DFT results

Compound & Case & Functional & Remark & Y 5s AO contribution to the excess-electron MO (optimized anion) [%] & Y 4d AO contribution to the excess-electron MO (optimized anion) [%] & Fraction of the relaxed anion's excess-electron orbital outside the occupied free-atom shells [%] & Excess-electron orbital RMS radius (optimised anion) [Å] \\
\hline
gaseous Y(iPr-fmd)2 & name: bis(N,N'-diisopropylformamidinato)yttrium & ωB97M-V//ωB97X-D3(BJ) & a ground state's spin is unsure; more diffuse functions might bind the anion more; the ion is at best metastable & 51 & 12 & 27 & 3.1 \\
gaseous YH(vinyl)2 & name: hydridodivinylyttrium & ωB97M-V//ωB97X-D3(BJ) & - & 36 & 29 & 27 & 2.7 \\